According to PET-OMAD-S (machine-learned potential), MgZnSeTe in Cc has a bulk modulus of 46 GPa.